DFT results

formula, case, theory, remark, "E_bind (>0 if bound) with respect to 2 separate H_i at 5.5 Å inside a-InGa₃Zn₂O₈, EF at the a-InGa₃Zn₂O₈ conduction-band minimum [eV]"
oxygen vacancy with 2 incorporated hydrogen atoms near the interface of amorphous Al₂O₃ on amorphous InGa₃Zn₂O₈, 2.6 Å into the a-InGa₃Zn₂O₈ from interface 1, DFT-HSE06, one site in one model; includes a wider rearrangement of the stack; not checked against measurements, -0.04